Calculations on Zn6TeS5 (P31m) with OFR2 (remark: doubtful: it includes the strain energy of another functional's geometry) yield an energy of mixing from ZnTe and ZnS in the P63mc structure of 23.89 meV/atom.

With DFT (LDA), we obtain for Zn6Te5S (P31m) (remark: doubtful: it includes the strain energy of another functional's geometry) an energy of mixing from ZnTe and ZnS in the P63mc structure of 18.90 meV/atom.